Q: What does LAK on r2SCAN geometries give for an In atom (bonded to 6 O at 2.10 to 2.26 Å) in amorphous phase of InGaZnO4 (270 K/ps quench) (defect-free, quenched sample 7) (remark: such values missed their lab check, which had only other elements; a learned potential made the glass)?
A: The ¹¹⁵In C_Q is 196 MHz.

Q: What does DFT-r2SCAN give for an In atom (bonded to 6 O; to 7 O without the defect; 3.61 Å from the defect) at an O vacancy holding one H (charge -1; as H on metal; the missing O was bonded to 1 In and 2 Ga; nearest metals Ga at 1.8 Å, In at 2.0 Å, Ga at 2.7 Å, Ga at 3.0 Å and Ga at 3.5 Å) in amorphous indium gallium oxide with an atomic In:Ga ratio of 3:1 (remark: such values missed their lab check, which had only other elements; a learned potential made the glass; it may ionize in a larger cell; metals trap two of the electrons, and in HSE06 such forms are almost never as stable as charge +1)?
A: The ¹¹⁵In C_Q is -115 MHz and the quadrupole asymmetry parameter η is 0.74.

Q: What does LAK on r2SCAN geometries give for an In atom (bonded to 6 O at 2.09 to 2.40 Å) in amorphous phase of In-Ga-Zn-O with 2:1:2 cation stoichiometry (defect-free, quenched sample 3) (remark: such values missed their lab check, which had only other elements; a learned potential made the glass; the sign means little, as η is near 1)?
A: The ¹¹⁵In C_Q is 158 MHz.

Task: estimate the LAK on r2SCAN geometries result for an In atom (bonded to 5 O; to 6 O without the defect; 2.52 Å from the defect) at interstitial H (charge -1; as H on metal; nearest metals In at 1.8 Å, In at 2.5 Å, In at 2.9 Å, In at 3.2 Å and Zn at 3.3 Å) in amorphous phase of In-Ga-Zn-O with 2:1:3 cation stoichiometry (remark: such values missed their lab check, which had only other elements; a learned potential made the glass; usually not the lowest form at this charge).
Answer: ¹¹⁵In C_Q -245 MHz

Task: estimate the DFT-r2SCAN result for an In atom (bonded to 5 O and 1 H; to 6 O without the defect; 2.18 Å from the defect) at an O vacancy holding two H (charge 0; as two H on metals; the missing O was bonded to 3 In and 1 Ga; nearest metals In at 2.2 Å, In at 2.2 Å, In at 2.2 Å, Ga at 2.3 Å and In at 3.1 Å) in amorphous phase of In-Ga-Zn-O with 4:1:1 cation stoichiometry (remark: such values missed their lab check, which had only other elements; a learned potential made the glass).
Answer: ¹¹⁵In C_Q 131 MHz and quadrupole asymmetry parameter η 0.89

Q: What does LAK on r2SCAN geometries give for an In atom (bonded to 5 O and 1 H; to 6 O without the defect; 2.06 Å from the defect) at an O vacancy holding two H (charge 0; as two H on metals; the missing O was bonded to 2 In and 1 Zn; nearest metals In at 2.1 Å, In at 2.1 Å, Zn at 2.2 Å, In at 3.2 Å and Zn at 3.2 Å) in amorphous phase of In-Ga-Zn-O with 5:1:3 cation stoichiometry (remark: such values missed their lab check, which had only other elements; a learned potential made the glass)?
A: The ¹¹⁵In C_Q is -159 MHz.

Q: What does DFT-r2SCAN give for an In atom (bonded to 6 O; 3.16 Å from the defect) at interstitial H (charge -1; as H on metal; nearest metals Zn at 1.7 Å, In at 1.8 Å, Zn at 3.0 Å, In at 3.2 Å and In at 3.3 Å) in amorphous indium zinc oxide with an atomic In:Zn ratio of 2:1 (remark: such values missed their lab check, which had only other elements; a learned potential made the glass; usually not the lowest form at this charge; the sign means little, as η is near 1)?
A: The ¹¹⁵In C_Q is 174 MHz and the quadrupole asymmetry parameter η is 0.90.

Q: What does HSE06 on r2SCAN geometries give for an In atom (bonded to 5 O at 2.07 to 2.18 Å) in amorphous phase of In-Ga-Zn-O with 2:1:1 cation stoichiometry (defect-free, quenched sample 2) (remark: such values missed their lab check, which had only other elements; a learned potential made the glass)?
A: The ¹¹⁵In C_Q is 144 MHz.